Formula & System & Theory & Remark & Result \\
\hline
silicon (100)-(2×1) surface with one NH$_{2}$ group and one hydrogen atom per dimer and the groups lined up on one side of the row & band of the scissor of NH2 bonded to Si (4 modes per cell) at the reacting site before the step N-H* + HfCl4 → N-HfCl3* + HCl, 1.2 nm² surface cell & rev-vdW-DF2 & - & intensity-weighted harmonic frequency ΣI_iω_i/ΣI_i 1524 1/cm \\
amorphous SiO$_{2}$ surface model (OH coverage = 4.1 nm⁻²) & loss peak (mostly the O-H stretch of hydrogen-bonded OH bonded to Si) in the infrared difference spectrum (after less before, reacting groups only, field normal to the surface, 20 cm-1 line width) of the step O-H* + SiH3(NiPr2) → O-SiH3* + HNiPr2, 1.5 nm² surface cell & r²SCAN+rVV10 & such values missed their lab check in r2SCAN+rVV10; one small patch, and a learned potential made the glass; the product may have lower forms & ω$_{harm}$ 3516 1/cm \\